First-principles data

## Fe₃Co₄NiB₄ (iron cobalt nickel boride) [No. 38], Cu dopant on a Co site (next to 4 B, 2 Co and 9 Fe), 1-in-12 replacement
DFT (r2SCAN) results
lattice constant a: 7.059 Å
lattice constant b: 4.163 Å
lattice constant c: 7.216 Å
mean distance from the doped site to its 15 nearest neighbours: 2.494 Å
change in volume per atom: 0.302 %

## BaCuSi₂P₃ [No. 11], Na dopant on a Ba site, 1-in-6 replacement
DFT (r2SCAN) results
lattice constant a: 4.517 Å
lattice constant b: 10.19 Å
lattice constant c: 6.940 Å
mean distance from the doped site to its 9 nearest neighbours: 3.368 Å
change in volume per atom: -1.336 %